Computed values

Formula, System, Theory, Remark, Vertical absorption energy for exciting a valence band electron to the defect at charge +2 [eV]
m-hafnium oxide, "titanium–lithium complex (Ti_Hf–Liᵢ), overall spin moment 1 μB when the defect charge is +2, 0 μB when it is +1", HSE06, the same atoms are lower as another defect; the host also self-traps holes; such energies were too low in their lab check, 1.52